a collision-limit estimate on PBE0-D3(BJ) gives the gas-phase reaction Ga(OH) → Ga + OH (remark: not checked against measurements) a log10(k∞,max/s⁻¹) at 200 °C of -33.3, a log10(k∞,max/s⁻¹) at 300 °C of -24.7 and a log10(k∞,max/s⁻¹) at 400 °C of -18.7.

a collision-limit estimate on r²SCAN-D4//PBE0-D3(BJ) gives the gas-phase reaction Ga(C5Me5) → Ga + C5Me5 (remark: not checked against measurements) a log10(k∞,max/s⁻¹) at 200 °C of -16.7, a log10(k∞,max/s⁻¹) at 300 °C of -10.6 and a log10(k∞,max/s⁻¹) at 400 °C of -6.4.

a collision-limit estimate on CCSD(T)//PBE0-D3(BJ) gives the gas-phase reaction Te(NHtBu)2 → Te(NHtBu) + NHtBu (remark: not checked against measurements) a log10(k∞,max/s⁻¹) at 200 °C of -2.4, a log10(k∞,max/s⁻¹) at 300 °C of 1.7 and a log10(k∞,max/s⁻¹) at 400 °C of 4.6.

a collision-limit estimate on ωB97M(2)//PBE0-D3(BJ) gives the gas-phase reaction SbCl3(OH2) → SbCl3 + H2O (remark: not checked against measurements; a ligand is only loosely held; at the collision or kT/h limit) a log10(k∞,max/s⁻¹) at 200 °C of 13.0.

a collision-limit estimate on ωB97M(2)//PBE0-D3(BJ) predicts that the gas-phase reaction Hf(GeH3)Cl3 → HfCl3 + GeH3 (remark: not checked against measurements) has a log10(k∞,max/s⁻¹) at 200 °C of -10.2, a log10(k∞,max/s⁻¹) at 300 °C of -5.3 and a log10(k∞,max/s⁻¹) at 400 °C of -1.8.

a collision-limit estimate on ωB97M-V//PBE0-D3(BJ) predicts that the gas-phase reaction Zn(nPr)2 → Zn(nPr) + nPr (remark: not checked against measurements) has a log10(k∞,max/s⁻¹) at 200 °C of -10.7, a log10(k∞,max/s⁻¹) at 300 °C of -5.2 and a log10(k∞,max/s⁻¹) at 400 °C of -1.4.

a collision-limit estimate on r²SCAN-D4//PBE0-D3(BJ) predicts that the gas-phase reaction Hf(NMe2)3(Me-amd) → Hf(NMe2)3 + Me-amd (Me-amd: N,N'-dimethylacetamidinato) (remark: not checked against measurements) has a log10(k∞,max/s⁻¹) at 200 °C of -28.6, a log10(k∞,max/s⁻¹) at 300 °C of -20.1 and a log10(k∞,max/s⁻¹) at 400 °C of -14.2.

a collision-limit estimate on r²SCAN-D4//PBE0-D3(BJ) predicts that the gas-phase reaction [GaMe2I]2 → 2 GaMe2I (remark: not checked against measurements) has a log10(k∞,max/s⁻¹) at 200 °C of 8.5, a log10(k∞,max/s⁻¹) at 300 °C of 10.3 and a log10(k∞,max/s⁻¹) at 400 °C of 11.5.

a collision-limit estimate on ωB97M(2)//PBE0-D3(BJ) predicts that the gas-phase reaction CH4 → CH3 + H (remark: not checked against measurements) has a log10(k∞,max/s⁻¹) at 200 °C of -31.5, a log10(k∞,max/s⁻¹) at 300 °C of -23.0 and a log10(k∞,max/s⁻¹) at 400 °C of -16.9.

a collision-limit estimate on r²SCAN-D4//PBE0-D3(BJ) predicts that the gas-phase reaction PtMe2(tmeda) → PtMe2 + tmeda (tmeda: tetramethylethylenediamine) (remark: not checked against measurements) has a log10(k∞,max/s⁻¹) at 200 °C of -1.7, a log10(k∞,max/s⁻¹) at 300 °C of 2.1 and a log10(k∞,max/s⁻¹) at 400 °C of 4.7.

a collision-limit estimate on ωB97M-V//PBE0-D3(BJ) predicts that the gas-phase reaction [Zr(OEt)4]2 → 2 Zr(OEt)4 (remark: not checked against measurements) has a log10(k∞,max/s⁻¹) at 200 °C of 4.3, a log10(k∞,max/s⁻¹) at 300 °C of 7.3 and a log10(k∞,max/s⁻¹) at 400 °C of 9.3.

a collision-limit estimate on ωB97M(2)//PBE0-D3(BJ) gives the gas-phase reaction Ag(hfac)(N2) → Ag(hfac) + N2 (hfac: hexafluoroacetylacetonato) (remark: not checked against measurements; at the collision or kT/h limit) a log10(k∞,max/s⁻¹) at 400 °C of 13.1.